First-principles data

Within DFT (r2SCAN), Y2Ir4GeSi3 (P-4m2) is found to have a C_abs/V of a small sphere in water (400–700 nm) of 17 μm²/μm³ and a C_abs/V of a small sphere in water (700–1350 nm) of 6.2 μm²/μm³.
Within r2SCAN+rVV10, tetragonal barium yttrium palladium antimonide (Ba2YPd3Sb4) (P-4m2) is found to have a C_abs/V of a small sphere in water (400–700 nm) of 14 μm²/μm³ and a C_abs/V of a small sphere in water (700–1350 nm) of 10 μm²/μm³.
trigonal strontium nickel copper silicide (Sr2NiCu3Si2) (P3m1) was studied in DFT (r2SCAN), where its C_abs/V of a small sphere in water (400–700 nm) equals 30 μm²/μm³ and its C_abs/V of a small sphere in water (700–1350 nm) equals 5.7 μm²/μm³.
Ta5Nb5Rh2 (C2/m) was studied in DFT (r2SCAN), where its C_abs/V of a small sphere in water (400–700 nm) equals 13 μm²/μm³ and its C_abs/V of a small sphere in water (700–1350 nm) equals 2.8 μm²/μm³.
tetragonal strontium palladium tin arsenide (Sr2Pd4Sn3As) (P-4m2) was studied in DFT (r2SCAN), where its C_abs/V of a small sphere in water (400–700 nm) equals 35 μm²/μm³ and its C_abs/V of a small sphere in water (700–1350 nm) equals 4.1 μm²/μm³.
tetragonal palladium copper arsenide (Pd4CuAs2) (P4/mmm) was studied in DFT (r2SCAN), where its C_abs/V of a small sphere in water (400–700 nm) equals 19 μm²/μm³ and its C_abs/V of a small sphere in water (700–1350 nm) equals 6.0 μm²/μm³.
monoclinic palladium platinum boride (PdPt2B2) (Cc) was studied in DFT (r2SCAN), where its C_abs/V of a small sphere in water (400–700 nm) equals 12 μm²/μm³ and its C_abs/V of a small sphere in water (700–1350 nm) equals 5.4 μm²/μm³.
monoclinic Y3Pd2Cu intermetallic (P2_1/m) was studied in DFT (r2SCAN), where its C_abs/V of a small sphere in water (400–700 nm) equals 24 μm²/μm³ and its C_abs/V of a small sphere in water (700–1350 nm) equals 6.4 μm²/μm³.
Within DFT (r2SCAN), monoclinic Ag3GeI2F6 (C2/m) is found to have a C_abs/V of a small sphere in water (400–700 nm) of 2.7 μm²/μm³ and a C_abs/V of a small sphere in water (700–1350 nm) of 11 μm²/μm³.
Within DFT (r2SCAN), Ca2Zn4In3Ga (P-4m2) is found to have a C_abs/V of a small sphere in water (400–700 nm) of 14 μm²/μm³ and a C_abs/V of a small sphere in water (700–1350 nm) of 6.2 μm²/μm³.
Within DFT (r2SCAN), orthorhombic Y2Zn3Sn intermetallic (Pmm2) is found to have a C_abs/V of a small sphere in water (400–700 nm) of 18 μm²/μm³ and a C_abs/V of a small sphere in water (700–1350 nm) of 6.5 μm²/μm³.
monoclinic Ba2Pt6ZnSn intermetallic (C2/m) was studied in DFT (r2SCAN), where its C_abs/V of a small sphere in water (400–700 nm) equals 15 μm²/μm³ and its C_abs/V of a small sphere in water (700–1350 nm) equals 5.2 μm²/μm³.
cubic ScPdCuIn intermetallic (F-43m) was studied in DFT (r2SCAN), where its C_abs/V of a small sphere in water (400–700 nm) equals 23 μm²/μm³ and its C_abs/V of a small sphere in water (700–1350 nm) equals 5.4 μm²/μm³.
tetragonal FePd4 intermetallic (I4/m) was studied in DFT (r2SCAN), where its C_abs/V of a small sphere in water (400–700 nm) equals 14 μm²/μm³ and its C_abs/V of a small sphere in water (700–1350 nm) equals 2.8 μm²/μm³.
Within DFT (r2SCAN), tetragonal MgAu6Ga intermetallic (P4/mmm) is found to have a C_abs/V of a small sphere in water (400–700 nm) of 23 μm²/μm³ and a C_abs/V of a small sphere in water (700–1350 nm) of 2.7 μm²/μm³.
tetragonal FeCo2Ga4 intermetallic (I4/mmm) was studied in DFT (r2SCAN), where its C_abs/V of a small sphere in water (400–700 nm) equals 17 μm²/μm³ and its C_abs/V of a small sphere in water (700–1350 nm) equals 4.6 μm²/μm³.
trigonal Cs2PtHg intermetallic (P-3m1) was studied in DFT (r2SCAN), where its C_abs/V of a small sphere in water (400–700 nm) equals 21 μm²/μm³ and its C_abs/V of a small sphere in water (700–1350 nm) equals 9.4 μm²/μm³.
orthorhombic nickel aluminum arsenide (Ni8Al2As) (Immm) was studied in DFT (r2SCAN), where its C_abs/V of a small sphere in water (400–700 nm) equals 22 μm²/μm³ and its C_abs/V of a small sphere in water (700–1350 nm) equals 4.8 μm²/μm³.
Within DFT (r2SCAN), cubic LaMg2In intermetallic (F-43m) is found to have a C_abs/V of a small sphere in water (400–700 nm) of 12 μm²/μm³ and a C_abs/V of a small sphere in water (700–1350 nm) of 6.3 μm²/μm³.
tetragonal SrHfPt intermetallic (P4/nmm) was studied in DFT (r2SCAN), where its C_abs/V of a small sphere in water (400–700 nm) equals 22 μm²/μm³ and its C_abs/V of a small sphere in water (700–1350 nm) equals 8.0 μm²/μm³.
Within DFT (r2SCAN), orthorhombic Ca3MgIn2 intermetallic (Cmmm) is found to have a C_abs/V of a small sphere in water (400–700 nm) of 23 μm²/μm³ and a C_abs/V of a small sphere in water (700–1350 nm) of 8.6 μm²/μm³.
Within DFT (r2SCAN), tetragonal ZrTi4Ni intermetallic (P4/mmm) is found to have a C_abs/V of a small sphere in water (400–700 nm) of 15 μm²/μm³ and a C_abs/V of a small sphere in water (700–1350 nm) of 3.8 μm²/μm³.
cubic Sr3Rh4Ga4 intermetallic (I-43m) was studied in DFT (r2SCAN), where its C_abs/V of a small sphere in water (400–700 nm) equals 24 μm²/μm³ and its C_abs/V of a small sphere in water (700–1350 nm) equals 6.7 μm²/μm³.
Within DFT (r2SCAN), orthorhombic TiAu6Al2 intermetallic (Fmmm) is found to have a C_abs/V of a small sphere in water (400–700 nm) of 12 μm²/μm³ and a C_abs/V of a small sphere in water (700–1350 nm) of 4.2 μm²/μm³.
Within DFT (r2SCAN), trigonal Sr6Pd2Zn intermetallic (P-31m) is found to have a C_abs/V of a small sphere in water (400–700 nm) of 55 μm²/μm³ and a C_abs/V of a small sphere in water (700–1350 nm) of 7.1 μm²/μm³.
monoclinic TaNb3Mo intermetallic (Cm) was studied in DFT (r2SCAN), where its C_abs/V of a small sphere in water (400–700 nm) equals 12 μm²/μm³ and its C_abs/V of a small sphere in water (700–1350 nm) equals 4.2 μm²/μm³.
trigonal strontium rhodium phosphide (Sr2Rh12P7) (P-3) was studied in DFT (r2SCAN), where its C_abs/V of a small sphere in water (400–700 nm) equals 14 μm²/μm³ and its C_abs/V of a small sphere in water (700–1350 nm) equals 4.5 μm²/μm³.
Within DFT (r2SCAN), HfZrIrPd (F-43m) is found to have a C_abs/V of a small sphere in water (400–700 nm) of 24 μm²/μm³ and a C_abs/V of a small sphere in water (700–1350 nm) of 4.6 μm²/μm³.
orthorhombic Y2NiZn intermetallic (Amm2) was studied in DFT (r2SCAN), where its C_abs/V of a small sphere in water (400–700 nm) equals 23 μm²/μm³ and its C_abs/V of a small sphere in water (700–1350 nm) equals 6.0 μm²/μm³.
monoclinic ordered Ga0.5Al0.5 (C2/m) was studied in DFT (r2SCAN), where its C_abs/V of a small sphere in water (400–700 nm) equals 1.7 μm²/μm³ and its C_abs/V of a small sphere in water (700–1350 nm) equals 0.54 μm²/μm³.
Within DFT (r2SCAN), tetragonal La3In intermetallic (I4/mmm) is found to have a C_abs/V of a small sphere in water (400–700 nm) of 16 μm²/μm³ and a C_abs/V of a small sphere in water (700–1350 nm) of 3.7 μm²/μm³.
Within DFT (r2SCAN), Ti2VRh9 (P4/mmm) is found to have a C_abs/V of a small sphere in water (400–700 nm) of 6.2 μm²/μm³ and a C_abs/V of a small sphere in water (700–1350 nm) of 2.4 μm²/μm³.